Computed values

Cu (No. 225), substitutional Mn-Cl pair (both on Cu sites), cell with 108 lattice sites, actual separation 4.44 Å, nominal site separation 4.37 Å, 2 mutual host neighbours / r2SCAN / d_min(Cl-Cu) 2.58 Å / Cl off-site displacement 0.05 Å